transition-state theory on ωB97M-V//PBE0-D3(BJ) predicts that the gas-phase reaction LuEt3 → LuHEt2 + C2H4 (remark: not checked against measurements; the saddle lies below the separated products) has a log10 of the high-pressure rate constant in s⁻¹ (200 °C) of 4.1, a log10 of the high-pressure rate constant in s⁻¹ (300 °C) of 5.6 and a log10 of the high-pressure rate constant in s⁻¹ (400 °C) of 6.7.